{"formula": "MnTlKBr4", "sg": "P21/m", "xc": "r2SCAN+U+rVV10", "cell volume per atom [Å^3/atom]": 33.1}